DFT results

At the optB88-vdW//r²SCAN+rVV10 level, (cyclopentadienyl)tris(dimethylamido)zirconium adsorbed on pristine TiN(100) (surface cell area 1.16 nm²) (remark: not checked against measurements; crowded by its periodic images) shows a molecular adsorption energy (negative if bound) of -2.25 eV.

At the transition-state theory on rev-vdW-DF2//r²SCAN+rVV10 level, the reaction MoO2Cl2 → MoO2Cl* + Cl* at a full inhibitor layer of (dimethylamino)dimethyl(octyl)silane (bound by SiMe2(nOct)(NMe2) → SiC12H28N* + ½ H2; 2.6 per nm²) on bare Mo(110) (1.54 nm² cell, gas at 10 Pa) (remark: not checked against measurements; from a constrained structure, not a true saddle; other bonds change too; the adsorbed precursor is ionized, so this holds only at about one per cell; the inhibitors move aside, over an unknown barrier; the top may be a constrained point on the way into the layer; with estimated vibrations) shows a log₁₀ of the net reaction rate per surface site (s⁻¹) at 250 °C, side reactions ignored of -7.3, a log₁₀ of the net reaction rate per surface site (s⁻¹) at 400 °C, side reactions ignored of -5.8 and a log₁₀ of the net reaction rate per surface site (s⁻¹) at 550 °C, side reactions ignored of -4.8.

At the transition-state theory on optB88-vdW//r²SCAN+rVV10 level, the reaction GeCl4 → GeCl3* + Cl* (opening one of the surface's Si-Si bonds) on H–Si(110) (every top-layer Si singly H-terminated) (1.25 nm² surface unit cell, gas-phase pressure of 10 Pa) (remark: r2SCAN+rVV10 missed its lab check on sticking probabilities; a lower path may exist; a structure isn't fully relaxed; with estimated vibrations) shows a log10 of the first-order rate constant for reaction of the adsorbed species, in s⁻¹, at 250 °C of -14.0.

According to transition-state theory on HSE06-D3(BJ)//r²SCAN+rVV10, MoCl5 adsorbed on a full inhibitor layer of (dimethylamino)dimethyl(3,3,3-trifluoropropyl)silane (bound by SiMe2(C2H4CF3)(NMe2) + H* → SiC5H10F3* + C2H7N; 2.1 per nm²) on amorphous SiO2 with 4.1 OH per nm² (1.45 nm² cell, gas at 10 Pa) (remark: not checked against measurements; one patch of a glass that a learned potential made; the slab has a lower form; with estimated vibrations) has a log₁₀ of the equilibrium fractional surface coverage of the undissociated molecule at 400 °C, reactions excluded of -8.4.

According to transition-state theory on optB88-vdW//r²SCAN+rVV10, the reaction [C4H9S]* + Mo(cht)(CO)3 → [C4H9S]Mo(cht)(CO)2* + CO (Mo(cht)(CO)3 = tricarbonyl(cycloheptatriene)molybdenum) at a full inhibitor layer of butanethiol (bound by BuSH → C4H9S* + ½ H2; 6.1 per nm²) on bare W(110) slab (1.48 nm² surface unit cell, gas-phase pressure of 10 Pa) (remark: not checked against measurements; from a constrained structure, not a true saddle; its electronic state is in doubt; with estimated vibrations) has a log10 of the first-order rate constant for reaction of the adsorbed species, in s⁻¹, at 250 °C of -66.8.

According to transition-state theory on rev-vdW-DF2//r²SCAN+rVV10, the reaction Cl* + Si3H8 → SiH3* + SiH2(SiH3)Cl on Si0.5Ge0.5(100)-2×1 surface with one chlorine atom bonded to each end of every dimer (1.22 nm² surface unit cell, gas-phase pressure of 10 Pa) (remark: this method missed its lab check on sticking probabilities; a lower path may exist; one random arrangement of the alloy; with estimated vibrations) has a log₁₀ of the net reaction rate per surface site (s⁻¹) at 150 °C, side reactions ignored of -18.8, a log₁₀ of the net reaction rate per surface site (s⁻¹) at 250 °C, side reactions ignored of -15.4, a log₁₀ of the net reaction rate per surface site (s⁻¹) at 350 °C, side reactions ignored of -13.1 and a log₁₀ of the net reaction rate per surface site (s⁻¹) at 450 °C, side reactions ignored of -11.4.

At the transition-state theory on rev-vdW-DF2//r²SCAN+rVV10 level, the reaction Hf(OiPr)4 → C12H27HfO4* + H* (by C-H scission, on the surface's metal atoms; Hf(OiPr)4 = tetraisopropoxohafnium) on pristine cubic TaN(100), distorted (1.54 nm² surface unit cell, gas-phase pressure of 10 Pa) (remark: this method missed its lab check on sticking probabilities; a structure isn't fully relaxed; its electronic state is in doubt; the ideal slab's distortion is peculiar to this cell) shows a log₁₀ of the net reaction rate per surface site (s⁻¹) at 150 °C, side reactions ignored of 0.9, a log₁₀ of the net reaction rate per surface site (s⁻¹) at 250 °C, side reactions ignored of 3.1, a log₁₀ of the net reaction rate per surface site (s⁻¹) at 350 °C, side reactions ignored of 3.9 and a log₁₀ of the net reaction rate per surface site (s⁻¹) at 450 °C, side reactions ignored of 4.0.

According to rev-vdW-DF2//r²SCAN+rVV10, HfCl4 adsorbed on a full inhibitor layer of butylsilane (bound by SiH3(nBu) → SiC4H11* + ½ H2; 6.1 per nm²), less one molecule per cell, on bare Cu(111) (1.48 nm² cell) (remark: not checked against measurements) has a molecular adsorption energy (negative if bound) of -0.40 eV.

At the transition-state theory on optB88-vdW//r²SCAN+rVV10 level, the reaction O-H* + HfCl4 → O-HfCl3* + HCl at a full inhibitor layer of butanoic acid (bound by nPrCOOH + OH* → C4H7O2* + H2O; 5.0 per nm²) on a-HfO2 with a surface OH coverage of 6.7 per nm² (1.19 nm² surface unit cell, gas-phase pressure of 10 Pa) (remark: not checked against measurements; a lower path may exist; from a constrained structure, not a true saddle; one patch of a glass that a learned potential made; the final products' energy is unknown; with estimated vibrations) shows a log₁₀ of the net reaction rate per surface site (s⁻¹) at 150 °C, side reactions ignored of -34.1, a log₁₀ of the net reaction rate per surface site (s⁻¹) at 250 °C, side reactions ignored of -27.8 and a log₁₀ of the net reaction rate per surface site (s⁻¹) at 350 °C, side reactions ignored of -23.5.

According to transition-state theory on rev-vdW-DF2//r²SCAN+rVV10, tetrakis(dimethylamido)hafnium adsorbed on a full inhibitor layer of butanal (bound by butanal → C4H7O* + ½ H2; 6.1 per nm²) on bare Co(0001) (1.47 nm² cell, gas at 10 Pa) (remark: not checked against measurements; with estimated vibrations) has a log₁₀ of the equilibrium fractional surface coverage of the undissociated molecule at 250 °C, reactions excluded of -11.2.

At the rev-vdW-DF2//r²SCAN+rVV10 level, the reaction MoCl5 → MoCl4* + Cl* at a full inhibitor layer of (dimethylamino)trimethylsilane (bound by SiMe3(NMe2) → SiC4H12N* + CH3*; 1.1 per nm²) on bare WC(0001), ending in W (0.88 nm² cell) (remark: not checked against measurements; other bonds change too) shows an energy change of reaction from isolated reactants to adsorbed products of -4.60 eV.

At the transition-state theory on optB88-vdW//r²SCAN+rVV10 level, the reaction Ru(tmm)(CO)3 → Ru(tmm)(CO)2* + CO (Ru(tmm)(CO)3 = tricarbonyl(trimethylenemethane)ruthenium) at a full inhibitor layer of aniline (bound by aniline + OH* → C6H6N* + H2O; 3.3 per nm²) on hydroxylated hexagonal La2O3(0001) slab with a surface OH concentration of 10.0 nm⁻² (1.20 nm² surface unit cell, gas-phase pressure of 10 Pa) (remark: not checked against measurements; from a constrained structure, not a true saddle; the final products' energy is unknown; the slab has a lower form; the surface has many forms, and lower ones may exist; with estimated vibrations) shows a log₁₀ of the net reaction rate per surface site (s⁻¹) at 150 °C, side reactions ignored of -35.9, a log₁₀ of the net reaction rate per surface site (s⁻¹) at 250 °C, side reactions ignored of -29.3 and a log₁₀ of the net reaction rate per surface site (s⁻¹) at 350 °C, side reactions ignored of -24.8.

According to optB88-vdW//r²SCAN+rVV10, bis(ethylbenzene)molybdenum adsorbed on a-Si3N4 with 4.3 F/nm² and 4.3 NH/nm² (surface cell area 1.16 nm²) (remark: not checked against measurements; a structure isn't fully relaxed; crowded by its periodic images; one patch of a glass that a learned potential made; the slab has a lower form) has a molecular adsorption energy (negative if bound) of -1.20 eV.

According to r²SCAN+rVV10, HfCl4 adsorbed on a full inhibitor layer of 1,3-diisopropylimidazol-2-ylidene (bound by IiPr → C9H15N2* + ½ H2; 1.9 per nm²), less one molecule per cell, on bare Ru(0001) (1.57 nm² cell) has a d_min(Cl_molecule–Ru_surface) of 2.50 Å, a d_min(Hf_molecule–Ru_surface) of 2.51 Å, a Δz of the precursor's Hf from the undisturbed layer's top heavy atom, positive above it of -1.8 Å and a Bader net charge of the adsorbate of -0.58 e.

At the transition-state theory on optB88-vdW//r²SCAN+rVV10 level, the reaction Mo(CO)6 → Mo(CO)5* + CO at a full inhibitor layer of octylphosphonic acid (bound by OctPO3H2 → OctPO3H2*; 4.5 per nm²) on a-Al2O3 with a surface OH coverage of 7.2 per nm² (1.11 nm² surface unit cell, gas-phase pressure of 10 Pa) (remark: not checked against measurements; a structure isn't fully relaxed; from a constrained structure, not a true saddle; one patch of a glass that a learned potential made; the final products' energy is unknown; the reference layer relaxed to a lower form; the slab has a lower form; with estimated vibrations) shows a log₁₀ of the net reaction rate per surface site (s⁻¹) at 150 °C, side reactions ignored of -76.1, a log₁₀ of the net reaction rate per surface site (s⁻¹) at 250 °C, side reactions ignored of -61.6 and a log₁₀ of the net reaction rate per surface site (s⁻¹) at 350 °C, side reactions ignored of -51.8.

At the r²SCAN+rVV10 level, tricarbonyl(trimethylenemethane)ruthenium adsorbed on a full inhibitor layer of (dimethylamino)trimethylsilane (bound by SiMe3(NMe2) → SiC5H14N* + ½ H2; 1.9 per nm²) on bare Ir(111) slab (surface cell area 1.59 nm²) (remark: not checked against measurements; it binds more strongly between the inhibitors) shows a molecular adsorption energy (negative if bound) of -0.68 eV.

At the transition-state theory on rev-vdW-DF2//r²SCAN+rVV10 level, the reaction Ru(dmbd)(CO)2* + H2 → Ru(dmbd)(CO)2(H2) (which leaves the surface) on wurtzite CoO(0001) with 5.7 bridging OH per nm² (a model of cobalt's native oxide), carrying the product of Ru(dmbd)(CO)3 → Ru(dmbd)(CO)2* + CO (1.40 nm² surface unit cell, gas-phase pressure of 10 Pa) (remark: not checked against measurements; its electronic state is in doubt; other bonds change too; this method nearly closes the oxide's gap) shows an Ea for desorption of the gaseous product (Arrhenius, 250 °C) of 0.81 eV and a lg(k_des/s⁻¹) for gaseous product desorption, T = 250 °C of 10.3.

According to transition-state theory on optB88-vdW//r²SCAN+rVV10, the reaction Mo(NtBu)2(NMe2)* + H2 → MoH(NtBu)2* + HNMe2 on amorphous MoO3 with 4.1 OH per nm² (a model of molybdenum's native oxide), carrying the product of O-H* + Mo(NtBu)2(NMe2)2 → O-Mo(NtBu)2(NMe2)* + HNMe2 (1.46 nm² surface unit cell, gas-phase pressure of 10 Pa) (remark: not checked against measurements; from a constrained structure, not a true saddle; one patch of a glass that a learned potential made; with estimated vibrations) has a log₁₀ of the net reaction rate per surface site (s⁻¹) at 150 °C, side reactions ignored of -8.1, a log₁₀ of the net reaction rate per surface site (s⁻¹) at 250 °C, side reactions ignored of -5.8, a log₁₀ of the net reaction rate per surface site (s⁻¹) at 350 °C, side reactions ignored of -4.2 and a log₁₀ of the net reaction rate per surface site (s⁻¹) at 450 °C, side reactions ignored of -3.1.

According to transition-state theory on HSE06-D3(BJ)//r²SCAN+rVV10, the reaction O-H* + Ru(PhEt)(Et-chd) → O-Ru(PhEt)(Et-chd·H)* (Ru(PhEt)(Et-chd) = (1-ethyl-1,4-cyclohexadiene)(ethylbenzene)ruthenium) on a-InGaZnO4 with a surface OH coverage of 6.9 per nm² (1.16 nm² surface unit cell, gas-phase pressure of 10 Pa) (remark: r2SCAN+rVV10 missed its lab check on sticking probabilities; a lower path may exist; crowded by its periodic images; one patch of a glass that a learned potential made; the slab has a lower form) has an Arrhenius activation energy of the reaction from the adsorbed state at 250 °C of 1.25 eV, a log10 of the first-order rate constant for reaction of the adsorbed species, in s⁻¹, at 250 °C of -0.2, a log10(k_rev/s⁻¹) at 250 °C of 6.2 and a log10 of the forward rate per site in s⁻¹ at 250 °C, ignoring the reverse reaction of -2.7.

At the rev-vdW-DF2//r²SCAN+rVV10 level, the reaction [C6H5N]H* + HfCl4 → [C6H5N]HfCl3* + HCl at a full inhibitor layer of aniline (bound by aniline → C6H6N* + H*; 3.6 per nm²) on clean CoSi2(111) surface with Si-Co-Si trilayer termination (surface cell area 1.10 nm²) (remark: not checked against measurements; other bonds change too) shows an overall reaction energy, separated reactants to separated products of 0.68 eV.

At the transition-state theory on optB88-vdW//r²SCAN+rVV10 level, the reaction O-[C6H11]* + Ru(EtCp)2 → O-Ru(EtCp)* + [C6H11]EtCp (Ru(EtCp)2 = bis(ethylcyclopentadienyl)ruthenium) at a full inhibitor layer of 3-hexyne (bound by hexyne + H* → C6H11*; 2.7 per nm²), less one molecule per cell, on amorphous WO3 with 4.1 OH per nm² (a model of tungsten's native oxide) (1.46 nm² cell, gas at 10 Pa) (remark: not checked against measurements; from a constrained structure, not a true saddle; one patch of a glass that a learned potential made; the final products' energy is unknown; with estimated vibrations) shows a log₁₀ of the net reaction rate per surface site (s⁻¹) at 150 °C, side reactions ignored of -48.7, a log₁₀ of the net reaction rate per surface site (s⁻¹) at 250 °C, side reactions ignored of -39.5 and a log₁₀ of the net reaction rate per surface site (s⁻¹) at 350 °C, side reactions ignored of -33.4.

According to optB88-vdW//r²SCAN+rVV10, the reaction O-H* + HfCl4 → O-HfCl3* + HCl at a full inhibitor layer of butanethiol (bound by BuSH + OH* → C4H9S* + H2O; 5.5 per nm²), less one molecule per cell, on hydroxylated wurtzite ZnO(0001) (5.6 bridging OH/nm²) (surface cell area 1.44 nm²) (remark: not checked against measurements; other bonds change too; the polar slab has an unscreened field) has an overall reaction energy, separated reactants to separated products of 0.04 eV.